r2SCAN predicts that orthorhombic RuCs2AsH6 (Imm2) has a density of 4.18 g/cc and an E_coh per atom of 2.68 eV atom⁻¹.